Ti on Si's site with added H near the interface of nitrided SiO2 on the polar faces of 4H-SiC, 3.1 Å from interface 1 into the 4H-SiC, Si-face (0001) 4H-SiC in contact with nitrided SiO₂ / HSE06 hybrid DFT (remark: one site in one model; a metastable level; its depth differs with its charge; not checked against measurements) / +1/0 CTL referenced to the 4H-SiC VBM: 1.61 eV / 0/-1 CTL referenced to the 4H-SiC VBM: 1.30 eV